Simulation summary

gaseous MoCpCl(CO), name: carbonylchloro(cyclopentadienyl)molybdenum; binary-encounter-Bethe (BEB) theory on G0W0 levels//ωB97X-D3(BJ) (remark: not checked against measurements); total ionisation cross section σ_ion for 8 eV electrons 0.142 Å²; total ionisation cross section σ_ion for 10 eV electrons 0.923 Å²; total ionisation cross section σ_ion for 12 eV electrons 2.31 Å²; total ionisation cross section σ_ion for 15 eV electrons 5.08 Å²; total ionisation cross section σ_ion for 20 eV electrons 10.3 Å²; total ionisation cross section σ_ion for 30 eV electrons 17.5 Å²
PtF6 + HCl → PtClF5 + HF (gas-phase protonolysis); r²SCAN-D4//ωB97X-D3(BJ) (remark: the same calculation in ωB97M-V missed its lab check on activation energies; strong spin-orbit coupling is left out); enthalpy of the transition state at 298 K relative to the separated reactants for step 1 of 2 on the triplet pathway -24.2 kJ/mol
amorphous In-Zn oxide (In:Zn = 1:3), In atom (bonded to 5 O at 2.10 to 2.12 Å), defect-free, quenched sample 5; HSE06 on r²SCAN geometries (remark: such values missed their lab check, which had only other elements; a learned potential made the glass); QCC C_Q for In-115 185 MHz
reaction Co(acac)2(g) + 9/5 SiH4(g) → Co(s) + 9/5 SiH3OC(CH3)(CHC(CH3)(O))(g) + 1/5 CO2(g) + 4/5 CH4(g), acac: acetylacetonate; rev-vdW-DF2 (remark: this method missed its lab check, putting depositions too far uphill); reaction energy without zero-point or thermal corrections -1.72 eV; reaction free energy ΔG(T = 200 °C, pi = 1 bar for each gas) -1.75 eV; reaction free energy ΔG(T = 300 °C, pi = 1 bar for each gas) -1.79 eV; reaction free energy ΔG(T = 400 °C, pi = 1 bar for each gas) -1.82 eV
Zr2Al2O7 glass, reaction Al-O + HCl → Al-Cl + H-O of one molecule with one Al-O bond, attack on Al in one AlO5 unit, breaking a representative 2.08 Å bond to O with 2 Al and 2 Zr neighbors at 91°, 94° and 109° to that bond; r²SCAN+rVV10 (remark: a learned potential made the glass; other bonds change too; the molecule falls apart with no barrier); change in zero-point energy on reaction (from the free molecule and the empty glass) 0.18 eV
amorphous In-Ga-O with In:Ga = 2:1, O atom (bonded to 2 In and 2 Ga; 3.40 Å from the defect) at an O vacancy (charge 0; the missing O was bonded to 2 In and 1 Ga; nearest metals Ga at 1.6 Å, In at 2.0 Å, In at 2.6 Å, In at 3.1 Å and In at 3.4 Å); DFT-r2SCAN (remark: such values missed their lab check; a learned potential made the glass); NQCC C_Q for ¹⁷O 2.37 MHz; asymmetry ηQ of the quadrupole coupling tensor 0.77
amorphous Ga-Zn-O with Ga:Zn = 5:1, Zn atom (bonded to 4 O; 3.76 Å from the defect) at an O vacancy with one H 2.1 Å away (charge -1; as H on metal; the missing O was bonded to 3 Ga; the metals nearest to the vacant site are Ga at 1.5 Å, Ga at 1.7 Å, Ga at 2.5 Å, Ga at 3.5 Å and Zn at 3.5 Å); HSE06 on r²SCAN geometries (remark: such values missed their lab check; a learned potential made the glass; metals trap two of the electrons); nuclear quadrupole coupling constant C_Q of ⁶⁷Zn 28.8 MHz
CdSe in P63mc, wurtzite structure, in tension along [2-1-10], other stresses relaxed; DFT-PBEsol; true tensile stress at 15% strain 4.63 GPa; true tensile stress at 17.5% strain 4.94 GPa; true tensile stress at 20% strain 5.08 GPa; true tensile stress at 22.5% strain 4.96 GPa
Si–Si bond scission in SiH(SiH3)(OH)-SiH3 (Si cluster model) by aqueous F⁻ in the presence of NH4⁺, with 3 extra water molecules treated explicitly, 1 mol L⁻¹ preassembled etchant, via an associative pathway; r²SCAN-D4/SMD//B3LYP-D4 (remark: this method missed its lab check); ΔG of the product complex vs. separated reactants (25 °C) -69.1 kJ/mol
the reactant complex of the gas-phase protolysis NbH3Cp2 + HI → NbH2Cp2I + H2, singlet; ωB97X-D3(BJ); interatomic distance for the H-H bond made in the reaction 1.50 Å; bond order (Mayer) of the H-H bond created by the reaction 0.10
SiH3CH3(ads) → SiH2CH3(ads) + H(ads) on Si-terminated tetragonal MoSi2(112), CH3-precovered at 6.5 nm⁻², A = 1.24 nm²; harmonic transition-state theory on RPBE//rev-vdW-DF2 (remark: the surface itself rearranges; the layer rearranges into a lower form than its reference; the layer has a lower arrangement that the search missed; the barrier may be far too high, as the path may not begin at the reactant's lowest pose; counts from the reactant's rearranged layer; the top may be too high, as its layer is in a higher form than the reactant's; may include a further rebuilding of the surface; the barrier may be far too high, as the top wasn't joined to the reactant; no saddle, as the path falls straight to the products; the reactant is unbound in this method, so this means little); decadic logarithm of the forward rate coefficient in s⁻¹ at 200 °C -6.1; decadic logarithm of the forward rate coefficient in s⁻¹ at 300 °C -3.2; decadic logarithm of the forward rate coefficient in s⁻¹ at 400 °C -1.2
hydroxylated monoclinic ZrO2 (001) with a bridging OH density of 7.5 nm⁻², reaction O-H* + WF6 → O-WF5* + HF (first ligand exchange), simulation cell of area 1.07 nm²; r²SCAN+rVV10; ZPE correction to the activation energy relative to the adsorbed state -0.11 eV; ΔZPE‡ relative to the separated reactants -0.05 eV; ΔZPE of adsorption prior to reaction 0.06 eV; ΔZPVE from isolated reactants to isolated products -0.06 eV
c-Si, Ta_i center, charge state +2, 3 unpaired electrons, free-carrier scattering neglected, defect concentration 1 × 10²⁰ cm⁻³; r²SCAN + T-matrix and Boltzmann transport (remark: this method missed its lab check on dopants that give free carriers; leaves out scattering by the defect's spin or reorientation); average inverse relaxation time for phonon-defect scattering at 1 THz 1.3 ns⁻¹; average inverse relaxation time for phonon-defect scattering at 1.5 THz 9.1 ns⁻¹; average inverse relaxation time for phonon-defect scattering at 2 THz 48 ns⁻¹; average inverse relaxation time for phonon-defect scattering at 3 THz 330 ns⁻¹; average inverse relaxation time for phonon-defect scattering at 4 THz 170 ns⁻¹; average inverse relaxation time for phonon-defect scattering at 6 THz 180 ns⁻¹
CH2CC at Al-terminated ZrAl3(110) (D0₂₃ phase); rev-vdW-DF2 (remark: this method missed its lab check); ΔEf [CH4(g)/H2(g) reference] 3.90 eV
O diffusion in bulk bcc Ta; DFT-r2SCAN (remark: this method missed its lab check); relative energy of substitutional O, referenced to the most stable O state there 2.17 eV; energy of the O interstitial relative to the lowest-energy O configuration there 0.00 eV
gaseous CoMe(CO)4, name: tetracarbonyl(methyl)cobalt; G0W0@ωB97X-D3(BJ)//ωB97X-D3(BJ) (remark: not checked against measurements); ionisation energy of occupied level 1, counted from the highest, degenerate levels grouped 8.4 eV; ionisation energy of occupied level 2, counted from the highest, degenerate levels grouped 9.7 eV; ionisation energy of occupied level 3, counted from the highest, degenerate levels grouped 10.1 eV; ionisation energy of occupied level 4, counted from the highest, degenerate levels grouped 13.6 eV; ionisation energy of occupied level 5, counted from the highest, degenerate levels grouped 15.0 eV; ionisation energy of occupied level 6, counted from the highest, degenerate levels grouped 15.2 eV
CH3CH(CH3)OH on Cl-precovered Rh(111) (6.0 Cl/nm²), A = 1.01 nm²; rev-vdW-DF2 (remark: this method missed its lab check on clean surfaces); binding energy to the surface (negative if bound) -0.85 eV; change in adsorbate binding energy from the clean surface (positive = weakened, negative = strengthened) -0.03 eV
clean MgO(100), F atom (in FN; bonded to N, and to Mg of the surface) of reacted NF3 (split into FN (on Mg and O) and 2 × F (on Mg)), areal coverage of 0.71 per square nanometer; r²SCAN on r²SCAN+rVV10 geometries (remark: other products may be lower); Bader charge on F in the ground state -0.44 e
unsupported ultrathin film of rutile-phase TiO2 (P42/mnm) consisting of 6 cation planes parallel to (110), unpassivated slab, 2×1 in-plane supercell, 2 Y in place of Ti and 1 missing O per 38 Å², dopants in the second cation plane; r²SCAN+rVV10 (remark: not checked against measurements); solution energy (taking up bixbyite Y2O3 and giving off rutile TiO2) 0.665 eV per Y; vacuum-level step change ΔΔE_vac (doped minus undoped, dopant side minus opposite side) 0.24 eV
MgZnO2 (Pmc21) with W replacing 6.25% of the Zn atoms, i.e. 1.3×10²¹ W atoms per cm³, ordered alloy, periodic array of neutral dopants, at the undoped r2SCAN lattice, site symmetry 1, no spin-orbit coupling; LAK on r²SCAN geometries (remark: not checked against measurements; another form is close in energy, and other methods may prefer it); centre energy of the second-lowest majority-spin W d band in the conduction band relative to Ev 4.87 eV; second-lowest majority-spin W d resonant band minimum in the conduction band relative to the VBM 4.75 eV; maximum energy of the second-lowest majority-spin W d level within the conduction band above the VBM 5.13 eV; occupied fraction of the second-lowest majority-spin W d-like level in the CB 0.0 %; W-projected weight of the second-lowest majority-spin W d level within the conduction band 51 %
reaction Ir(acac)(CO)2* + H* → Ir(CO)2* + Hacac* on Ir(100), Hacac: acetylacetone (enol), acac: acetylacetonate; RPBE//rev-vdW-DF2 (remark: this method puts whole depositions too far uphill); ΔE_rxn (species adsorbed separately) -0.55 eV
wurtzite AlN in P63mc, vanadium (V, which isn't a vacancy) on Al's site, charge +1, spin 1/2, about Cs symmetry, nucleus: Al with 4 N at 1.88 to 1.92 Å, 3.12 Å from the atom with the most spin; DD-PBE0 on HSE06 geometries (remark: sensitive to the k-mesh); quadrupole coupling constant CQ(²⁷Al) 4.04 MHz; integrated spin magnetization in the atom's Voronoi volume 0.001 electrons
clean GaSb(110), etch step *Ga + *SbH2 + HF(g) → *Ga-F + SbH3(g) (HF turning SbH2 into SbH3; once the site has reacted with 2 HF), cell area 1.58 nm²; RPBE//r²SCAN+rVV10 (remark: not checked against measurements; a better way to the gas may need less; the reference surface relaxed to a lower form); desorption energy of the gaseous reaction product -0.13 eV
CaF2 in Fm-3m, K on Ca's site; DFT-HSE06 (remark: the host's gap may be too narrow; not checked against measurements); transition level ε(+/0) measured from the VBM 0.71 eV; transition level ε(+/0) measured down from the CBM 8.73 eV; transition level ε(0/−) measured from the VBM 1.07 eV; transition level ε(0/−) measured down from the CBM 8.37 eV